Simulation summary

Task: estimate the DFT-HSE06 result for V_{Nb} (q = 0) (16-fold site) in NbCo (P63/mmc, #194) (36-site supercell).
Answer: density of states within about 0.4 eV of the Fermi energy 0.755 states/eV per atom

Q: What does SOGGA11 give for Co_{Cr} (q = 0) in Cr3Co (Pm-3n, #223) (32-site supercell)?
A: The density of states within about 0.4 eV of the Fermi energy is 1.483 states/eV per atom, the spin polarization around the Fermi energy is -0.71 %, the total spin magnetic moment of the cell is 6.364 μB and the maximum spin magnetic moment on a single atom is 0.512 μB.

Q: What does DFT-HSE06 give for V_{Hf} (q = 0) in HfGaS (P4/nmm, #129) (24-site supercell)?
A: The density of states within about 0.4 eV of the Fermi energy is 0.341 states/eV per atom.

Q: What does DFT (LDA) give for TaSnS3Se (P3m1, #156)?
A: The density of states within about 0.4 eV of the Fermi energy is 0.302 states/eV per atom.

Task: estimate the DFT-r2SCAN result for SrRuGe3(11-20) (P63/mmc, #194) (6.1 Å thick film).
Answer: density of states within about 0.4 eV of the Fermi energy 0.364 states/eV per atom

Task: estimate the HISS result for V_{Pt} (q = 0) (site 1 of 3) in Sr2CaPt4Ga3 (P-4m2, #115) (30-site supercell).
Answer: density of states within about 0.4 eV of the Fermi energy 0.375 states/eV per atom

Task: estimate the MVS result for ZrAg3S4 (P-43m).
Answer: density of states within about 0.4 eV of the Fermi energy 0.703 states/eV per atom

Task: estimate the OFR2 result for Nb2W2S7Te (P3m1, #156).
Answer: density of states within about 0.4 eV of the Fermi energy 0.442 states/eV per atom

Q: What does rVV10 give for W_{Co} in TiCo (Pm-3m, #221) (sublattice concentration 1/16)?
A: The density of states within about 0.4 eV of the Fermi energy is 1.004 states/eV per atom, the spin polarization around the Fermi energy is 20.74 % and the maximum spin magnetic moment on a single atom is 0.858 μB.

Task: estimate the HSE12s result for Li substituting for Al in A15 Nb3Al (Pm-3n) (12.5% Li).
Answer: density of states within about 0.4 eV of the Fermi energy 1.014 states/eV per atom

Task: estimate the DFT-PBEsol result for Ni2CuSn (P4/mmm, #123).
Answer: density of states within about 0.4 eV of the Fermi energy 0.516 states/eV per atom

Q: What does DFT-PBEsol give for Ta3Co8Sn (R3m, #160)?
A: The density of states within about 0.4 eV of the Fermi energy is 1.347 states/eV per atom, the spin polarization around the Fermi energy is -17.10 % and the maximum spin magnetic moment on a single atom is 0.417 μB.